AM05 gives Y₂SeO₆ (I4̄2m, No. 121) (biaxially strained by -3% in the (110) plane) a theoretical band gap Eg of 3.72 eV.